{"compound": "2H-aluminum nitride", "system": "S-S pair (S_N–S_N), charge -1, spin 1/2, about Cs symmetry, nucleus: S with 4 Al at 2.21 to 2.25 Å, part of the defect, 2.25 Å from the atom with the most spin", "method": "PBEsol on HSE06 geometries", "³³S NQCC [MHz]": 2.89, "Voronoi spin population of the atom [electrons]": 0.003}